Computed values

crystal; system; functional; result
reactant complex of the gas-phase protolysis WH2Cp2 + HI → WHCp2I + H2; singlet spin state; ωB97X-D3(BJ); "distance between the W and H atoms whose bond is broken in the reaction 1.71 Å; Mayer bond order of the reaction's scissile W–H bond 0.83; distance between the H and I atoms whose bond is broken in the reaction 1.66 Å; Mayer bond order of the reaction's scissile H–I bond 0.81; r_W–I (bond formed during the reaction) 4.23 Å; MBO(W–I) for the bond formed during the reaction 0.07"
gaseous WH2F⁺; triplet, cation of: fluorodihydridotungsten; ωB97X-D3(BJ); "distance between the central W atom and a coordinating H atom 1.689 Å; W-F internuclear distance 1.772 Å; F–W–H valence angle 120 degrees; hydrogen–tungsten–hydrogen angle 119 degrees"